AtIBr2 (Cmc2_1) by r²SCAN+D3(BJ) -> density 5.141 g/cm³, mean distance to the nearest neighbour 2.695 Å, lattice constant a 7.554 Å, lattice constant b 9.267 Å, lattice constant c 9.167 Å, mean distance from the I site to its first shell of neighbours 2.666 Å
PbSnSeTe (P2/m) by r2SCAN meta-GGA -> density 7.095 g/cm³, mean distance to the nearest neighbour 3.129 Å, lattice constant a 7.706 Å, lattice constant b 4.446 Å, lattice constant c 7.715 Å, β of the conventional cell 109.5 °
Y4Au2ZnGa (R-3m) by r2SCAN meta-GGA -> density 7.956 g/cm³, mean distance to the nearest neighbour 3.057 Å, lattice constant a 5.060 Å, lattice constant c 24.98 Å, mean distance from the Au site to its 14 nearest neighbours 3.314 Å
InFeIr2 (P4/mmm), P4/mmm order with 33% unlike pairs by DFT (PBEsol) -> density 15.71 g/cm³, mean distance to the nearest neighbour 2.633 Å